## CuPt-ordered GaAs0.5Sb0.5
r²SCAN results
cell parameter a: 4.177 Å
lattice constant c: 20.48 Å

## hexagonal Ag1 Au2 Sn3 (P-6m2)
MACE-MPA-0 (machine-learned potential) results
formation energy from the elements: -0.1 eV atom⁻¹

## monoclinic Al2 Co1 Ni1 (P2_1)
PBEsol results
density of states within about 0.2 eV of the Fermi energy: 0.764 states/eV per atom

## (111)-oriented cubic Br6 Os1 Rb2 surface (Fm-3m), 6.0 Å thick
r²SCAN results
work function Φ: 5.1 eV